{"formula": "Mo(110), with half a layer of O in threefold hollows (2×1)", "case": "surface Mo atom (bonded to 2 O and 10 Mo, and to O of the adsorbate; 1.1 Å below the adsorbate-free surface's top heavy atom) beside reacted MeSO3H (split into CH3O3S (on Mo) and H (on O)), coverage 0.89 per nm²", "xc": "r2SCAN on r2SCAN+rVV10 geometries", "remark": "other products may be lower", "ground-state partial charge on Mo from Bader analysis [e]": 0.75, "Bader charge of Mo with the core hole (hole charge included) [e]": 0.29}
{"formula": "unpassivated silicon (100) in the p(2×2) tilted-dimer structure", "case": "Mo atom (in Cl2MoO; bonded to O and 2 Cl, and to Si of the surface) of reacted MoOCl4 (split into Cl2MoO (on Si) and 2 × Cl (on Si)), surface coverage 0.85 nm⁻²", "xc": "r2SCAN on r2SCAN+rVV10 geometries", "remark": "other products may be lower", "ground-state partial charge on Mo from Bader analysis [e]": 1.22}
{"formula": "2H-MoS₂", "case": "complex formed by P on the S site and a S vacancy, 2H stacking, cell parameters taken from experiment, defect charge -1", "xc": "DFT-r2SCAN", "Bader partial charge q on one molybdenum atom lying 1.8 Å from the defect center [e]": 1.00, "mean Bader charge per atom for 2 S atoms lying 2.7 Å from the defect center [e]": -0.67, "partial charge q from Bader analysis of one Mo atom 2.9 Å away from the defect center, the lower in signed value of 2 types there [e]": 1.07, "Bader charge on a single Mo atom at 2.9 Å from the defect centre, the higher of 2 distinct values there [e]": 1.15, "mean Bader charge per atom for 2 S atoms lying 3.5 Å from the defect center [e]": -0.65, "Bader partial charge q on one molybdenum atom lying 3.6 Å from the defect center [e]": 1.07}
{"formula": "cubic Cu", "sg": "Fm3̄m", "case": "Mo_Cu at the (111) intrinsic stacking fault", "xc": "DFT-r2SCAN", "QTAIM charge of Mo in the site adjacent to the fault plane [e]": 0.57, "distance between molybdenum and its closest atom, for Mo on the site nearest the fault plane [Å]": 2.567, "QTAIM charge of Mo at a site remote from the fault [e]": 0.56, "shortest interatomic distance to Mo at a site far from the fault [Å]": 2.568, "V_rel (far from the fault) [Å^3]": 5.6}